tetragonal HfTeTi (space group P4/nmm) / r2SCAN+rVV10 / ΔH$_{f}$: -0.6 eV/atom
trigonal H$_{2}$O$_{2}$V (space group P-3m1) / HSE06+D3 / calculated minimum direct band gap: 2.92 eV / ρ$_{calc}$: 3.54 g cm⁻³